First-principles data

two-atom system of uncharged S and Ca in free space, putative electronic ground state / scalar-relativistic r2SCAN / energy separation of the two lowest-lying electronic configurations found at an internuclear distance of 1.5 Å 0.19 eV / energy separation of the two lowest-lying electronic configurations found at an internuclear distance of 1.6 Å 0.86 eV
gaseous Ti(OMe)4, name: tetramethoxotitanium / binary-encounter-Bethe (BEB) theory on Hartree-Fock orbitals with an ωB97M-V threshold (remark: not checked against measurements; Hartree-Fock's electronic state may differ from DFT's) / total EI cross section (70 eV) 19.9 Å² / total EI cross section (100 eV) 20.1 Å² / total EI cross section (200 eV) 16.8 Å² / total EI cross section (500 eV) 10.3 Å² / total EI cross section (1000 eV) 6.34 Å²
gas-phase reaction CoCp(chd) + H2 → CoH(chd) + CpH, chd: 1,3-cyclohexadiene / transition-state theory on r2SCAN-D4//PBE0-D3(BJ) (remark: not checked against measurements; the saddle lies below the separated products; the products need a change of spin; oxidative addition wasn't searched) / log10 of the rate per molecule in s⁻¹ at a co-reactant partial pressure of 100 Pa and 200 °C -16.6 / log10 of the rate per molecule in s⁻¹ at a co-reactant partial pressure of 100 Pa and 300 °C -13.0 / log10 of the rate per molecule in s⁻¹ at a co-reactant partial pressure of 100 Pa and 400 °C -10.5
the gas-phase dissociation RuOBr2 → RuOBr + Br / ωB97M-V//ωB97X-D3(BJ) (remark: not checked against measurements; a ground state's spin is unsure) / bond dissociation energy D_0 2.86 eV
reaction NbCp(CO)3* → Nb(CO)3* + (Cp)* on Si-terminated NbSi2(10-12) / optB88-vdW//rev-vdW-DF2 (remark: the same calculation in rev-vdW-DF2 missed its lab check; the surface itself rearranges; the saddle has no imaginary mode on a rigid slab; the barrier may be too low, as DFT didn't follow the whole path; the barrier may be far too high, as the path may not begin at the reactant's lowest pose; DFT didn't follow the whole path) / E_TS − E_IS, with the adsorbed reactant as initial state 1.59 eV
Pd₅HgAs (space group P4/mmm), relaxed using the r2SCAN functional / PBEsol + Boltzmann transport with a constant mean free path (remark: the same calculation in r2SCAN missed its lab check; a component's sign depends on the scattering that is assumed) / weak-field ordinary Hall coefficient at 295 K with the magnetic field along the a axis 1.54 ×10⁻¹⁰ m³/C / ordinary weak-field Hall coefficient at 295 K with the field along the c axis (negative for electron-like carriers) 1.04 ×10⁻¹⁰ m³/C / ordinary Hall coefficient R_0 in the weak-field limit at 295 K, averaged over directions (negative for electron-like carriers) 1.37 ×10⁻¹⁰ m³/C
B- and P-doped silica glass with B:P:Si = 3:2:14 (simulated as Si₂₈B₆P₄O₇₅), one Ne atom, most stable site in a single supercell, center 2.86 Å from the nearest unperturbed host atom, shortest guest–host distance d(Ne–O) = 2.88 Å / PBE0-D3(BJ) on r2SCAN+rVV10 geometries (remark: not checked against measurements; the glass is a bond-switching model) / solution energy E_sol (gas-phase reference, negative = bound) -0.08 eV
α-cristobalite SiO₂(101) with 4.9 Q³ silanols/nm², C atom (in C6H6N; bonded to H and 2 C; one of 5 alike) of the adsorbed product of the step OH* + aniline → NHPh* + H2O, surface coverage 0.61 nm⁻² / r2SCAN ΔSCF on r2SCAN+rVV10 geometries (remark: not checked against measurements; the product may have lower forms) / core-level C 1s binding-energy shift (relative to C bonded to H and 2 C in gaseous aniline, 1.39 and 1.40 Å from its heavy neighbours) 0.04 eV / initial-state part of the C 1s shift (relative to C bonded to H and 2 C in gaseous aniline, 1.39 and 1.40 Å from its heavy neighbours) 0.80 eV / final-state (screening) part of the C 1s shift (relative to C bonded to H and 2 C in gaseous aniline, 1.39 and 1.40 Å from its heavy neighbours) -0.76 eV
dissociative electron attachment to gas-phase SiH₃OO forming SiH₃⁻ and O₂, parent molecule: silylperoxyl radical / CCSD(T)//ωB97X-D3(BJ) (remark: not checked against measurements) / thermodynamic threshold energy at 0 K 0.72 eV
amorphous indium-gallium oxide (3:1 In:Ga), In atom (bonded to 5 O at 2.09 to 2.23 Å), sample 3, generated by quenching, no defect introduced / HSE06 on r2SCAN geometries (remark: such values missed their lab check, which had only other elements; a learned potential made the glass) / C_Q(¹¹⁵In) -126 MHz
WSSe-on-WSe₂ heterobilayer in AbA CaC registry (S-W-Se with S at the interface), stacking sequence read from the bottom up, capital letters denote anions, lattice-matched by strain / LDA (remark: not checked against measurements) / relative stacking energy (AbA BcB set to zero) 9.51 meV per unit cell / vertical separation between the closest atomic planes of neighboring layers 3.014 angstrom / electrostatic potential of the top vacuum region relative to the bottom one 672.9 mV / rigid-layer shear (C) mode frequency 16.1 cm^-1 / interlayer breathing mode of rigid layers 26.6 cm^-1
amorphous Si₃N₄ with surface densities of 4.3 NH₂ and 4.3 NH per nm², reaction Mo(CO)6 → MoC6O6(NH2)* (in which the surface's Si-N bond parts, with what it took from the surface in brackets) at a full inhibitor layer of benzotriazole (bound by benzotriazole + NH2* → C6H4N3* + NH3; 3.4 per nm²), less one molecule per cell,, lateral cell area: 1.16 nm² / optB88-vdW//r2SCAN+rVV10 (remark: not checked against measurements; from a constrained structure, not a true saddle; its edge-sharing tetrahedra may be unusually reactive; one patch of a glass that a learned potential made; the slab has a lower form) / transition-state level, with the zero of energy at the separated reactants 2.81 eV / transition-state energy relative to the adsorbed state 3.70 eV / shift of the transition-state energy by the inhibitor, inhibited less uninhibited surface, each at its best site 1.91 eV
elementary step CO_ads → C_ads + O_ads at the Si-terminated TaSi₂(101̄2) surface / optB88-vdW//rev-vdW-DF2 (remark: the same calculation in rev-vdW-DF2 missed its lab check) / E_TS − E_IS, with the adsorbed reactant as initial state 1.01 eV / saddle-point energy with respect to the gaseous reactant -0.37 eV
polar orthorhombic (Pca21) HfO₂, (011) film, +1% biaxial strain, lowest-barrier unconstrained switching path found, 32 f.u. / r2SCAN+rVV10 (remark: not checked against measurements; the saddle is unconfirmed) / energy barrier for polarization reversal 29.3 meV per formula unit
clean wurtzite ZnO(101̄0) surface, reaction Zn* + HfCl4(g) → [1 Hf in Zn's place, with 2 Cl adsorbed]* + ZnCl2(g) at a top Zn atom (originally bonded to 3 O), lateral cell area of 1.34 nm² / rev-vdW-DF2//r2SCAN+rVV10 (remark: not checked against measurements) / calculated reaction energy of the conversion reaction -2.62 eV
otherwise H-terminated GaN(0001)-(2×2) with N adatoms, reaction NH2* + H* → NH3(g) (recombinative desorption) at an adatom and the nearest rest atom (N-H and Ga-NH2), 1.05 nm² slab cell / rev-vdW-DF2//r2SCAN+rVV10 (remark: not checked against measurements) / reaction energy to the separated products 2.92 eV / reaction energy, final state = products on the surface before desorption 1.50 eV / E_des of the gaseous product 1.42 eV
Mg/Ta co-substituted wurtzite GaN with cation-site fractions of 25% Mg and 12.5% Ta, zero external stress, random alloy modelled by one Ga₃₀Mg₁₂Ta₆N₄₈ SQS / PBEsol (remark: not checked against measurements) / square of the thickness-mode electromechanical coupling factor k_t 5.3 %
zinc-blende InP (space group F4̄3m), C_P, q = -1, n_def = 1 × 10²⁰ cm⁻³, no scattering by free carriers / PBEsol (partly with r2SCAN force constants) + T-matrix and Boltzmann transport (remark: the same calculation in r2SCAN missed its lab check on dopants that give free carriers; the defect's scattering is probably a little low) / κ_ph at T = 200 K 50.5 W m⁻¹ K⁻¹ / κ_ph at T = 400 K 24.5 W m⁻¹ K⁻¹ / κ_ph at T = 600 K 15.1 W m⁻¹ K⁻¹
a-In–Ga–Zn–O with cation ratio In:Ga:Zn = 3:1:1, O atom (neighbours In at 2.05 Å (which has 5 O), In at 2.25 Å (5 O), In at 2.27 Å (5 O), In at 2.32 Å (6 O)), pristine, quenched model 1, 1 eV broadening, energies calibrated against the measured ZnO peak / r2SCAN with a full core hole (remark: such values missed their lab check; a learned potential made the glass) / O K-edge XANES onset energy at σ = 0.25 Mb 531.51 eV / O K-edge absorption centroid position in the 528–548 eV window 538.17 eV / 1st peak energy in O K-XANES (of 3 peaks) 533.2 eV / E_peak (O K-edge XAS, 2nd of 3 peaks) 537.9 eV / energy of the 3rd of 3 absorption maxima at the oxygen K edge 546.0 eV
Li₂PtIn (space group F4̄3m) / r2SCAN + Boltzmann transport (remark: this method missed its lab check) / phonon-limited electrical resistivity at 295 K 8.81 micro-ohm cm / phonon-limited electrical resistivity at 373 K 11.4 micro-ohm cm / phonon-limited electrical resistivity at 673 K 20.9 micro-ohm cm
amorphous InGaZnO₄ capped with amorphous SiO₂, O atom (bonded to 1 H at 0.98 Å, 1 Ga at 1.85 Å and 1 In at 2.29 Å; bonded to the added H; 2.0 Å into the amorphous InGaZnO4 from the interface) at an O vacancy with added H (charge +3; 1.2 Å into the amorphous InGaZnO4 from the interface) in a stack / HSE06 ΔSCF (remark: atoms' shifts narrowly missed their lab check; one small model of the interface; includes a wider rearrangement of the stack; atoms move off their sites; the passivant doesn't stay bonded at the defect) / O 1s BE shift vs. the same atom without the defect 2.20 eV
two-atom system of uncharged Mg and Rb in free space, for the lowest-energy unrestricted determinant found / scalar-relativistic r2SCAN / ⟨S²⟩ at 3 Å 0.77 / ⟨S²⟩ at 3.25 Å 0.77 / ⟨S²⟩ at 3.5 Å 0.77
gaseous BMe(OMe)2⁺, doublet, cation of: dimethoxy(methyl)borane / ωB97X-D3(BJ) / minimum spin population on one MeO ligand (Hirshfeld) 0.03 / highest Hirshfeld spin density on a single methoxy group 0.91
CrB-type NiB / rev-vdW-DF2 / highest phonon wavenumber, LO-TO splitting not included 776 cm^-1 / zero-point energy 0.069 eV atom⁻¹ / vibrational contribution to the molar entropy at 298 K, per mole of formula units 35.5 J/(mol K)
the gas-phase dissociative ionization e⁻ + SiBr(OMe)2 → Si(OMe)2⁺ + Br + 2 e⁻ / r2SCAN-D4//ωB97X-D3(BJ) (remark: not checked against measurements) / thermodynamic threshold energy at 0 K 10.66 eV
amorphous InGaZnO₄ with a low mass density of 5.53 g cm⁻³, 11 O atoms (those within 4 Å of the defect) at interstitial H (charge -1; as H on metal; nearest metals In at 1.9 Å, In at 2.0 Å, In at 3.6 Å, In at 3.7 Å and In at 3.7 Å) / r2SCAN (remark: not checked against measurements; a learned potential made the glass; usually not the lowest form at this charge; without the cell's charged background, about 0.2 eV higher per unit of positive charge) / site-averaged initial-state O 1s CLBE shift relative to the same sites without the defect -0.17 eV
dissociation of adsorbed CHCO into adsorbed CCO and H on Cu(111) / rev-vdW-DF2 (remark: this method missed its lab check) / E_TS − E_IS, with the adsorbed reactant as initial state 0.90 eV
gas-phase ion-pair process e⁻ + InCl(OH)₂ → InCl(OH)⁺ + OH⁻ + e⁻ / PBE0-D3(BJ)//ωB97X-D3(BJ) (remark: not checked against measurements) / thermodynamic threshold energy at 0 K 9.70 eV
CCHCHC(C)C on the (101̄5) surface of ruthenium / RPBE//rev-vdW-DF2 (remark: the same calculation in rev-vdW-DF2 missed its lab check) / formation energy referenced to gas-phase CH₄ and H₂ 8.47 eV
the gas-phase dissociation TiCpCl2⁻ → TiCl2 + Cp⁻ / ωB97M-V//ωB97X-D3(BJ) (remark: not checked against measurements) / dissociation energy at 0 K 3.72 eV
Si-Si bond cleavage in Si(SiH₃)₂(OH)-SiH₃ (a cluster model of silicon) by H₂F₃⁻ in aqueous solution, with 3 extra explicit water molecules and 1 M etchant, via an associative route / PBE0-D3(BJ)/SMD//B3LYP-D4 (remark: this method missed its lab check; in ωB97M-V/SMD it lies below a neighboring minimum, so is no barrier from that side) / TS3 free energy relative to infinitely separated reactants (Si–F bond-forming step with 5 H transfers, T = 25 °C) 72.4 kJ mol⁻¹
gaseous AsO2(OH), name: hydroxodioxoarsenic / r2SCAN-D4//ωB97X-D3(BJ) (remark: not checked against measurements) / vertical ionization energy 11.69 eV / IP_ad 11.36 eV / vertical electron affinity 0.89 eV / EA (adiabatic) 2.44 eV / VDE (anion) 3.37 eV